First-principles data

A (100) slab of orthorhombic In2Te (Cmcm) (6.5 Å slab) was studied in r2SCAN+SOC (remark: doubtful: it includes the strain energy of another functional's geometry), where its surface energy equals 0.26 J/m2.

Within r2SCAN, ScPtPdNi (Pmmm) is found to have a lattice constant a of 3.785 Å, a lattice constant b of 3.929 Å and a lattice constant c of 3.954 Å.

Within PBEsol, a (001) slab of orthorhombic CoY3 (Pnma) (12.3 Å slab) is found to have a work function of 3.37 eV.

Within PBEsol, tetragonal NSZr4 (I4_1md) is found to have a formation energy of -1.22 eV/atom.

Within HSE06, a neutral Al-on-Pd antisite in Ba2Pd6AlB (C2/m) (30-atom cell, from the pure elements) (remark: doubtful: it includes the strain energy of another functional's geometry) is found to have a formation energy of 0.71 eV.

Within PBEsol, a (100) slab of orthorhombic Au4Pd3Y (Immm) (5.9 Å slab) is found to have a surface energy of 1.54 J/m2.

Within SOGGA, a neutral Sc vacancy (VSc) in orthorhombic HfScZr6 (Amm2) (32-site supercell) is found to have a density of states within about 0.4 eV of the Fermi level of 1.118 states/eV per atom.

Cu replacing Pt (CuPt) in tetragonal Al6PtSr (P4/mmm) (sublattice concentration 1/4) was studied in SG4, where its density of states within about 0.4 eV of the Fermi level equals 0.283 states/eV per atom.

A (101) slab of tetragonal AuCuIn4 (P4/mmm) (11.1 Å slab) was studied in HSE06 (remark: doubtful: it includes the strain energy of another functional's geometry), where its surface energy equals 0.69 J/m2.

Within PET-OMat-S (machine-learned potential), a neutral Te vacancy (VTe) in a sheet of InSiTe3 (30-atom cell, chemical potentials of the pure elements) is found to have a formation energy of 1.33 eV.

triclinic C3N5Ti8 (P-1) was studied in r2SCAN, where its lattice constant a equals 3.015 Å, its lattice constant b equals 5.224 Å and its lattice constant c equals 10.02 Å.

Experiment gives undoped Bi2GeTe4 (R-3m) a band gap of 0.18 eV. Within HSE06, W replacing Bi (WBi) in rhombohedral Bi2GeTe4 (R-3m) (sublattice concentration 1/8) is found to have a computed widest gap near the Fermi level of 0.621 eV, a computed gap between filled and empty levels of 0.621 eV, a net spin moment of the cell of 3 μB and a largest spin moment on one atom of 2.211 μB.

monoclinic HgIn9Ti4 (Pm) (pair in the middle configuration) was studied in r2SCAN (remark: doubtful: the average over energy may be far from the value at the Fermi level itself, and can even change the other way), where its density of states within about 0.4 eV of the Fermi level equals 0.671 states/eV per atom.

A (001) slab of monoclinic CdGe2O6Sn (C2/c) (10.5 Å slab) was studied in LDA, where its electron affinity equals 4.36 eV.

Within r2SCAN-L, a (100) slab of tetragonal CaGeIr2Si (P4/nmm) (8.3 Å slab) is found to have a density of states within about 0.2 eV of the Fermi level of 0.418 states/eV per atom.

Within r2SCAN+SOC, In replacing Zn (InZn) in tetragonal Ag9GaZn2 (P4/mmm) (sublattice concentration 1/4) is found to have a density of states within about 0.4 eV of the Fermi level of 0.288 states/eV per atom.